Computed values

At the r²SCAN level, K impurity in diniobium nitride (Nb2N) in P-31m, no. 162 (Δμ_i ≤ 0 and vacancy E_f ≥ 0 as the only bounds on the rich limits, no limits from other compounds) (remark: this method missed its lab check) shows an equilibrium E_a for Nb-vacancy-assisted diffusion from the ground-state site, Nb-rich of 5.88 eV and a N-rich equilibrium activation enthalpy of diffusion via V_Nb, with its most stable site as the zero of energy of 4.31 eV.